DFT results

crystal; symmetry; case; theory; remark; result; observed
In₃Te₄; R3̄m, rhombohedral; -0.75% uniaxial strain along [1-100]; r²SCAN+D3(BJ); -; "density of states within about 0.2 eV of the Fermi level 0.201 states/eV per atom; energy relative to the unstrained cell 0.284 meV/atom; uniaxial stress, positive in tension -0.452 GPa"; -
Heusler GaRu₂Nb; Fm3̄m, cubic; -; DFT (LDA); -; lowest optical phonon at the zone centre (negative if imaginary) 192.7 cm⁻¹; -
SnHf₂GeO₈; Cmm2, orthorhombic; -; DFT (r2SCAN); -; "lowest optical phonon at the zone centre (negative if imaginary) 92.57 cm⁻¹; mean lattice thermal conductivity at 300 K 13.24 W/(m K); mean lattice thermal conductivity at 300 K with a single isotope of each element 13.37 W/(m K)"; -
MgSiO₃ (magnesium metasilicate); Ibam, orthorhombic; -; evGW0@r²SCAN; -; computed band gap 7.61 eV; MgSiO3 (enstatite, Pbca): band gap = 8.8 eV (300 K, normal-incidence specular reflectance)
1T-titanium disulfide; -; +2% uniaxial strain along [11-20]; HSE12s; -; computed smallest direct gap 1.200 eV; -
ordered ZnS₀.₅Se₀.₅; I4̄2d, tetragonal; -; hybrid DFT (HSE06); -; "lattice constant a 5.563 Å; lattice constant c 11.11 Å; density 4.669 g/cm³; mean distance to the nearest neighbour 2.383 Å; shortest distance from Zn to its first shell of neighbours 2.358 Å; longest distance from Zn to its first shell of neighbours 2.461 Å"; -
tetragonal Ru₂Ge₃; -; +1.5% biaxial strain in the (001) plane; hybrid DFT (HSE06); -; "computed smallest direct gap 0.650 eV; energy relative to the unstrained cell 7.539 meV/atom; mean in-plane stress, positive in tension 5.264 GPa"; unstrained Ru2Ge3 (tetragonal high-temperature phase, P-4c2): band gap = 0.34 eV (high-temperature phase, gap derived from resistivity, resistivity vs temperature)
InN (indium nitride); F4̄3m, cubic; -4.5% biaxial strain in the (110) plane, other dimensions held; DFT (r2SCAN); -; lowest optical phonon at the zone centre (negative if imaginary) 518.7 cm⁻¹; -
chalcopyrite silver gallium telluride; -; -0.75% uniaxial strain along [110]; DFT-PBEsol; -; "energy relative to the unstrained cell 0.272 meV/atom; uniaxial stress, positive in tension -0.390 GPa"; -
Ga₆Se₅S; Cm, monoclinic; -; rVV10; doubtful: it relaxed to a cell whose proportions differ from the given one's by over 8%; volume 25.2 Å³ per atom; -
La3YBi4; Cmmm; -; DFT-PBEsol; -; volume 34.0 Å³ per atom; -
InCd₂KTeSe₃; Cm, monoclinic; -; r²SCAN+D3(BJ)-ATM; -; volume 31.6 Å³ per atom; -